First-principles data

According to DFT-PBEsol, TaNbC₂ [C2/m, no. 12] has a lattice parameter a of 10.42 Å, a b of 3.142 Å, a cell parameter along the c axis of 5.447 Å, a ρ_calc of 11.26 g/cm^3, a mean NN distance of 2.216 Å and an angle β between the conventional lattice vectors a and c of 100.0 °. According to DFT-PBE, substitutional Ga on the Si site in CdSiH₆ [R3̄, no. 148] (1 in 4) has a lattice parameter a of 5.098 Å, a cell parameter along the c axis of 12.50 Å, a ⟨d⟩ from the doped site to its 6 NNs of 1.738 Å and a volumetric strain based on volume per atom of 1.402 %. According to DFT-r2SCAN, Remeika phase Ca₃Rh₄Sn₁₃ has a lattice parameter a of 9.757 Å. At the rVV10 level, MnCl₃ [P3₂12, no. 153] (remark: not the ground state) shows a lattice parameter a of 6.090 Å, a cell parameter along the c axis of 17.30 Å, a ρ_calc of 2.892 g/cm^3, a mean NN distance of 2.302 Å and a mean interlayer d-spacing of 5.766 Å. At the DFT-r2SCAN level, substitutional As on the Cd site in Cu3Au-type Pt₃Cd (1 in 8) shows a lattice parameter a of 4.004 Å, a ⟨d⟩ from the doped site to its 12 NNs of 2.807 Å and a volumetric strain based on volume per atom of -0.465 %. At the DFT-PBEsol level, substitutional As on the Se site in CdCr₂Se₄ [I4₁/amd, no. 141] (1 in 16) shows a lattice parameter a of 7.545 Å, a cell parameter along the c axis of 10.68 Å, a ⟨d⟩ from the doped site to its 4 NNs of 2.493 Å and a volumetric strain based on volume per atom of -0.406 %. According to r2SCAN+D3(BJ), substitutional Sb on the S site (site 1 of 3) in TaMoS₃Se [P3m1, no. 156] (1 in 12) has a lattice parameter a of 3.261 Å, a cell parameter along the c axis of 12.80 Å, a ⟨d⟩ from the doped site to its 3 NNs of 2.905 Å and a volumetric strain based on volume per atom of 1.883 %. At the DFT-PBE level, HfZr₄Nb₂N₇ [C2/m, no. 12] shows a lattice parameter a of 10.61 Å, a b of 3.204 Å, a cell parameter along the c axis of 9.663 Å, a ρ_calc of 8.403 g/cm^3, a mean NN distance of 2.243 Å and an angle β between the conventional lattice vectors a and c of 95.40 °. According to DFT-r2SCAN, substitutional Se on the P site in Nb₄As₃P [Cm, no. 8] (1 in 6) has a lattice parameter a of 12.19 Å, a b of 3.441 Å, a cell parameter along the c axis of 6.854 Å, a ⟨d⟩ from the doped site to its 6 NNs of 2.617 Å and a volumetric strain based on volume per atom of 0.438 %. According to DFT-PBE, substitutional Te on the Se site in Pb₂SSe [R3̄m, no. 166] (1 in 7) has a lattice parameter a of 4.338 Å, a cell parameter along the c axis of 21.30 Å, a ⟨d⟩ from the doped site to its 6 NNs of 3.200 Å and a volumetric strain based on volume per atom of 1.242 %. At the DFT-PBE level, Si₂C [C222₁, no. 20] shows a lattice parameter a of 7.146 Å, a b of 7.321 Å, a cell parameter along the c axis of 5.726 Å, a ρ_calc of 3.023 g/cm^3, a mean NN distance of 1.941 Å and a minimum distance between any two atoms of 1.931 Å. According to DFT-PBE, substitutional In on the Ta site (site 1 of 2) in TaN [P6₃/mmc, no. 194] (1 in 16) has a lattice parameter a of 2.949 Å, a cell parameter along the c axis of 11.77 Å, a ⟨d⟩ from the doped site to its 6 NNs of 2.396 Å and a volumetric strain based on volume per atom of 1.523 %.